[rev-vdW-DF2] amorphous SiO₂ slab bearing 4.1 OH per square nanometer of surface, band of the antisymmetric N-C stretch of CH2 bonded to C and N (mixed with the rock of CH3 bonded to C; rock of CH2 bonded to C and N; one mode per cell) at the reacting site after the step O-H* + SiMe3(NEt2) → O-SiMe2(NEt2)* + CH4, 1.5 nm² cell (remark: such values missed their lab check in r2SCAN+rVV10; one small patch, and a learned potential made the glass; the product may have lower forms): band position (harmonic approximation) = 1133 cm⁻¹
[rev-vdW-DF2] Si(111)–OH at 100% coverage of the Si atop sites, band of the Mo-O stretch of O bonded to Mo and Si (mixed with the Si-O stretch of O bonded to Mo and Si; bend of OH bonded to Si; one mode per cell) at the reacting site after the step O-H* + MoO2Cl2 → O-MoO2Cl* + HCl, 1.2 nm² cell (remark: an idealized termination; the product may have lower forms): band position (harmonic approximation) = 889 cm⁻¹
[r2SCAN+rVV10] NH₂/NH-terminated amorphous Si₃N₄ (4.3 NH₂/nm², 4.3 NH/nm²), band of the Si-N stretch of NH2 bonded to Si (the lower in wavenumber of 2 such; one mode per cell) at the reacting site after the step N-H* + HfCl4 → N-HfCl3* + HCl, 1.2 nm² cell (remark: such values missed their lab check in r2SCAN+rVV10; one small patch, and a learned potential made the glass; the product may have lower forms): band position (harmonic approximation) = 809 cm⁻¹, ω_harm (D in place of H) = 774 cm⁻¹
[HSE06 at r2SCAN's lattice] HfO2 (Pca21), Y on Hf's site next to interstitial H, charge +1, C1 symmetry, local vibrational mode: the 2nd highest of 2, a bend or wag of H across its bond to O: harmonic wavenumber ν̃ = 980 cm⁻¹
[RPBE at r2SCAN's lattice] GaN, defect pair of an Al-on-Ga substitution and a native N interstitial, charge 0, C1 symmetry, local vibrational mode: the 3rd highest of 6, in a phonon gap (remark: its lab check passed, but had no case like this): harmonic wavenumber ν̃ = 469 cm⁻¹
[PBEsol] clean Ru(0001) surface, band of the symmetric N-C stretch of CH3 bonded to N (one mode per cell) at the reacting site before the step NMe2* → MeN=CH2* + H* (earlier: NMe2 is adsorbed alone), 1.0 nm² cell (remark: such values missed their lab check in r2SCAN+rVV10): band position (harmonic approximation) = 926 cm⁻¹
[rev-vdW-DF2] clean Ir(111) surface, band of the in-plane vibration of H bonded to three Ir (the lower in wavenumber of 2 such; one mode per cell) at the reacting site before the step F* + H* → HF (earlier: HF dissociates at a bond to H), 1.0 nm² cell (remark: such values missed their lab check in r2SCAN+rVV10): band position (harmonic approximation) = 594 cm⁻¹
[rev-vdW-DF2] amorphous InGaZnO₄ slab bearing 6.9 OH per square nanometer of surface, band of the bend of OH bonded to Ga (the lower in wavenumber of 2 such; one mode per cell) at the reacting site before the step O-H* + WF6 → O-WF5* + HF, 1.2 nm² cell (remark: such values missed their lab check in r2SCAN+rVV10; one small patch, and a learned potential made the glass): band position (harmonic approximation) = 824 cm⁻¹